Compound  System  Theory  Zero-point energy correction to the activation energy from the adsorbed state [eV]  ZPE correction to the apparent activation barrier, measured from the separated reactants [eV]  ΔE_ZPE of adsorption, prior to reaction [eV]  Zero-point correction to ΔE_rxn, from the separated reactants to the separated products [eV]
H-saturated Si(100)-(2×1) dimer surface, one H per dimer atom  reaction Si-H* + Si2Cl6 → Si-Si(SiCl3)Cl2* + HCl (ligand exchange on a hydrogen-ended surface; SiCl3 = trichlorosilyl), 1.18 nm² supercell  r2SCAN+rVV10  -0.08  -0.06  0.02  -0.04